{"compound": "triclinic NaPu₂F₈", "space_group": "P1̄", "method": "r²SCAN+U", "magnitude of the Pu spin magnetic moment with spin-orbit coupling [μ_B]": 3.86, "total spin mag. moment incl. SO coupling [μB per formula unit]": 8.69}
{"compound": "triclinic La₈RuAg₂C", "space_group": "P1̄", "method": "DFT (r2SCAN)", "Ag 4d PDOS per atom integrated over occupied states": 9.7, "barycentre of the filled part of the Ag 4d band referenced to the Fermi energy [eV]": -4.94, "C 2p PDOS per atom integrated over occupied states": 3.1, "barycentre of the filled part of the C 2p band referenced to the Fermi energy [eV]": -1.81}
{"compound": "monoclinic vanadium oxydifluoride (VOF₂)", "space_group": "P2₁/c", "method": "r²SCAN+U", "atomic volume [Å³/atom]": 12.3}
{"compound": "orthorhombic SrPtGa₃", "space_group": "Cmcm", "method": "DFT (r2SCAN)", "C_abs/V of a small sphere in water (400–700 nm) [μm²/μm³]": 19, "C_abs/V of a small sphere in water (700–1350 nm) [μm²/μm³]": 5.0}